Calculations on CsPO3 in P21/c with DFT-HSE06 yield a calculated smallest valence-to-conduction band separation at the same k-point of 7.13 eV. Calculations on Li4TiS4 in C2, No. 5 with DFT-HSE06 yield a calculated band gap of 3.32 eV. Calculations on RbAlO2 in I-42d, No. 122 with the RPA on formation and cohesion (on PBEsol's orbitals) yield a compound formation energy from RPA total energies of -2.81 eV atom⁻¹ and a RPA cohesive energy of 5.00 eV atom⁻¹. With DFT-PBEsol, we obtain for Li2MnTeO6 in R-3 a crystal density of 4.68 g/cc. Calculations on Nowotny–Juza LiMgAs with DFT-r2SCAN yield a formation energy from the elements of -0.57 eV atom⁻¹. With DFT-r2SCAN, we obtain for OsBeSi in I4mm, No. 107 a mean atomic volume of 11.3 Å³/atom. Calculations on LaMnCo4 in Cmmm, No. 65 with DFT-r2SCAN yield a mean atomic volume of 15.5 Å³/atom. With DFT-r2SCAN, we obtain for Ruddlesden–Popper NaSmTiO4 in P4/nmm, No. 129 (remark: 4f moments left out) a net spin moment of 0.00 μB per atom.